First-principles data

Calculations on SrCePuN3 (P21/m) with r²SCAN yield a local magnetic moment on Ce of 0.26 Bohr magnetons and a local magnetic moment on Pu of 4.02 Bohr magnetons.

Calculations on LaPdHg (P-62m, #189) with r²SCAN yield a minimum Pd–Hg interatomic distance of 2.86 Å and a minimum La–Pd interatomic distance of 3.13 Å.